DFT results

reaction Si3H8* → SiH3SiH2* + SiH3* on Mo/Si-terminated tetragonal MoSi2(110); r²SCAN+rVV10//rev-vdW-DF2 (remark: not checked against measurements; an adsorbate has partly split); reaction energy with each species adsorbed separately: -0.10 eV
In-Ga-Zn oxide (amorphous, 5:1:6 metal atomic ratio), O atom (bonded to 2 In and 1 Zn; to 2 In, 1 Ga and 1 Zn without the defect; 2.67 Å from the defect) at an O vacancy holding one H (charge -1; as H on metal; the missing O was bonded to 1 In, 1 Ga and 2 Zn; nearest metals Zn at 2.0 Å, In at 2.1 Å, Zn at 2.3 Å, Ga at 2.4 Å and Zn at 2.9 Å); LAK on r²SCAN geometries (remark: such values missed their lab check; a learned potential made the glass; it may ionize in a larger cell; metals trap two of the electrons, and in HSE06 such forms are almost never as stable as charge +1); ¹⁷O quadrupole coupling constant (C_Q): 5.02 MHz
a-InGaZnO$_{4}$, Ga atom (bonded to 4 O at 1.78 to 1.90 Å), defect-free, quenched sample 3; HSE06 on r²SCAN geometries (remark: such values missed their lab check; a learned potential made the glass); C_Q (e²qQ/h) of ⁷¹Ga: 17.6 MHz
gas-phase dissociative ionization e⁻ + EtCOMe → CH3CO + C2H5⁺ + 2 e⁻, parent molecule: 2-butanone; B2GP-PLYP-D3(BJ)//ωB97X-D3(BJ) (remark: this method's mean absolute error is over its lab check's limit); 0 K thermochemical threshold energy: 11.50 eV
gas-phase dissociative ionization e⁻ + NiCl2(py) → NiCl(py)⁺ + Cl + 2 e⁻, py: pyridine; B2GP-PLYP-D3(BJ)//ωB97X-D3(BJ) (remark: not checked against measurements); 0 K thermochemical threshold energy: 10.64 eV
an O vacancy in a stack of amorphous Al2O3 between TiN(001) electrodes with 5.2 more O per nm², 7.6 Å from the electrode's outer plane at interface 1, in the amorphous Al2O3, at a site bonded to 3 Al, 8.6×10¹³ per cm²; r²SCAN (remark: one site in one model; includes another atom's leaving its site); stable charge state for E$_{F}$ at the electrode Fermi level: 2 e; electrons donated by the defect to the electrode (Bader): 0.79; closest Al-Al approach across the vacancy: 5.32 angstrom
tetragonal (P42/nmc) Hf0.5Zr0.5O2 with Ga on 6.25% of the cation sites and compensating vacancies on 1.56% of the O sites, clamped to the polar phase's (111) plane at +3% biaxial strain, in its own lowest orientation, one quasi-random Hf15Zr15Ga2O63 cell; r²SCAN+rVV10 (remark: this method missed its lab check; the tetragonal cell is distorted, and is tetragonal only on average); average low-frequency dielectric constant at constant strain: 41.6; static permittivity normal to the film at fixed strain, with its fourfold axis at about 55° to the film's normal: 32.0; minimum principal static dielectric constant (clamped, constant strain): 18.6; intermediate principal static dielectric constant at constant strain: 35.6; largest principal static dielectric constant at fixed strain: 70.6
gaseous SeMe(SiH3), name: methyl(silyl)selenium; ωB97M-V//ωB97X-D3(BJ) (remark: not checked against measurements; spin-contaminated); VDE of the anionic complex of weakly interacting fragments: 2.67 eV
interstitial O near the a-HfO$_{2}$/a-In$_{3}$GaZn$_{2}$O$_{8}$ interface, 1.8 Å into the amorphous In3GaZn2O8 from interface 1, bonded to 1 Hf + 1 In + 1 O at charge +2, bonded to 2 Hf + 1 Zn at charge -2, Fermi level at the VBM of amorphous In3GaZn2O8, against O2 molecules; r²SCAN (remark: one site in one model; its depth differs with its charge; not checked against measurements); E^f (q = +1): 1.16 eV; E^f (q = -1): 1.49 eV; E^f (q = -2): 1.93 eV
w-ZnO:Mg with Mg at 16.7% of cation sites, (0001) film at +3% biaxial strain, one quasi-random Zn40Mg8O48 cell, lowest unconstrained path found for polarization reversal in 48 formula units; HSE06 on r²SCAN+rVV10 geometries; theoretical band-gap energy (at the transition state): 3.00 eV
reaction of [Hf(OH)$_{4}$(H$_{2}$O)$_{2}$] with C$_{2}$H$_{5}$NO$_{2}$ in water to give [Hf(C$_{2}$H$_{5}$NO$_{2}$)(OH)$_{4}$(H$_{2}$O)] and H$_{2}$O, ligand, in any protonation state: glycinate; r²SCAN-D4/SMD//B3LYP-D4 with 12 explicit outer waters (remark: not checked against measurements, and ωB97M-V/SMD's mean absolute error on binding constants is 1.8 log units); log K at 25 °C: 1.2
CHC adsorbed on Ru(0001) precovered with 3.9 CO per nm², 1.02 nm² cell; optB88-vdW//rev-vdW-DF2 (remark: the same calculation in rev-vdW-DF2 missed its lab check on clean surfaces); formation energy relative to CH$_{4}$(g) and H$_{2}$(g): 2.08 eV; adsorption energy relative to that on the clean surface (positive = destabilized): 0.11 eV
CuAu-ordered GaAlAs$_{2}$, Pt-for-Ga substitution, an ordered alloy; r²SCAN (remark: this charge state isn't settled); Bader charge of the Pt atom in charge state +1: -0.29 e; Bader charge of the Pt atom in charge state 0: -0.34 e; Bader charge of the Pt atom in charge state -1: -0.36 e
clean silicon (001) surface with the 2×1 reconstruction, reaction GeH3SiH3(g) → GeH2SiH3* + H* (dissociative adsorption) at the two atoms of one dimer (bare Si and bare Si), 2.36 nm² cell; r²SCAN+rVV10; zero-point correction to the barrier height measured from the adsorbed reactants: -0.02 eV; ZPE correction to the TS energy (relative to separated reactants): 0.00 eV; zero-point correction to the adsorption energy of the unreacted molecule: 0.01 eV; zero-point correction to the reaction energy (from the separated reactants to the product): 0.03 eV
ZnCl adsorbed on Ni(111); optB88-vdW//rev-vdW-DF2 (remark: the same calculation in rev-vdW-DF2 missed its lab check); formation energy referenced to solid Zn and gas-phase HCl and H$_{2}$: -1.64 eV
Al2O3 on Al0.25Ga0.75N(0001), Al atom (bonded to 4 O at 1.71 to 1.81 Å; 2.5 Å from the defect's centre; 4.2 Å into the amorphous Al2O3 from the interface at the N face (000-1) of Al0.25Ga0.75N) at an O vacancy (charge +1; spin moment 1 μB; 3.2 Å into the amorphous Al2O3 from the interface at the N face (000-1) of Al0.25Ga0.75N) in a stack; r²SCAN ΔSCF on HSE06 geometries (remark: atoms' shifts narrowly missed their lab check; one small model of the interface; the glass has partly ordered; the mean of any spin-split line; the frozen core made Al's shifts 12% off in test molecules; includes this model's interface dipole); ΔE$_{B}$(Al 2p) with respect to the mean E$_{B}$ inside the Al$_{0.25}$Ga$_{0.75}$N without the defect: 1.66 eV
BP (F-43m), extrinsic stacking fault on (111), repeated every 50 Å; TASK on r²SCAN geometries (remark: not checked against measurements; a shift away from the gap comes only from the repetition); theoretical band gap reduction: 0.007 eV; ΔE$_{v}$ relative to the perfect crystal: 0.049 eV; conduction band offset relative to the perfect crystal (positive upward): 0.042 eV
the reaction Si2H6* → 2 SiH3* on Si-terminated C54-TiSi2(111) precovered with 8.8 Si per nm², 1.36 nm² cell; optB88-vdW//rev-vdW-DF2 (remark: the same calculation in rev-vdW-DF2 missed its lab check on clean surfaces' barriers); barrier height from the adsorbed reactant to the transition state: 1.01 eV; reverse E$_{a}$ relative to isolated adsorbed products: 1.80 eV; E$_{a}$,app (from the gas-phase reactant): 0.56 eV
4H-SiC, Co-for-Si substitution, on the hexagonal site of Si, net spin 3 μB at charge 0 and 4 μB at charge -1, in a metastable form at charge 0; DD-r²SCAN + one-dimensional multiphonon theory with HSE06 coupling (remark: the spin is unsure; from an extrapolated curve; other routes probably dominate; such values missed their lab check badly, and real capture can be far faster); direct non-radiative multiphonon capture cross-section for holes at room temperature, defect initially in charge state -1: 3.3e-16 cm²
gas-phase dissociation MgH(NHMe) → Mg(NHMe) + H; CCSD(T)//ωB97X-D3(BJ) (remark: not checked against measurements); dissociation energy at 0 K: 2.98 eV
polar orthorhombic ZrO$_{2}$ (space group 29) with cation-site Er at 18.8% and compensating O vacancies on 4.69% of the O sublattice, stress-free, one quasi-random Zr26Er6O61 cell; HSE06 (remark: not checked against measurements; the polar phase is strongly distorted; a more distorted form of the stress-free polar phase is lower); cell length a: 5.243 angstrom; lattice parameter b: 5.121 angstrom; unit-cell dimension along the c axis: 5.158 angstrom
Ge (Fd-3m), perfect dislocation of 60° character, Burgers vector 1/2⟨110⟩, line along ⟨110⟩, glide plane (111), core structure: glide set, with a 5/7 ring and a single period, dipole array with cores 20 Å apart; dielectric-dependent r²SCAN hybrid on r²SCAN geometries (remark: the same calculation in HSE06 missed its lab check; the cell has little or no gap, so it may not be converged; bands overlap or are partly filled); HOMO position above bulk E$_{v}$, bulk bandgap 0.59 eV: 0.00 eV; LUMO energy above the bulk valence-band edge, with a bulk bandgap of 0.59 eV: 0.15 eV
OsAl (Pm-3m), 0.2 at.% excess Os; PBEsol + dilute-defect thermodynamics (remark: the same calculation in r2SCAN missed its lab check on diffusion in compounds; a lower path may exist); effective activation energy for diffusion via the Os antisite-vacancy pair at 300 °C (formation + migration): 3.76 eV; Q$_{2V}$,eff at 300 °C (E$_{f}$,2V + E$_{m}$,2V): 6.01 eV; effective activation energy for diffusion via the Al interstitial at 300 °C (formation + migration): 6.79 eV
In-Ga-Zn oxide (amorphous, 4:2:3 metal atomic ratio), O atom (bonded to 2 In and 1 Zn at 1.93 to 2.13 Å), defect-free, quenched sample 4; LAK on r²SCAN geometries (remark: such values missed their lab check; a learned potential made the glass); ¹⁷O quadrupole coupling constant (C_Q): 4.24 MHz